First-principles data

With rVV10, we obtain for V₄I₅Br₃ (No. 8) (remark: not the ground state) a net spin moment of 1.00 μB/atom.
Calculations on Cd₃Zn₂S₄Te (No. 160) with HSE06 hybrid DFT yield a theoretical band gap of 1.21 eV.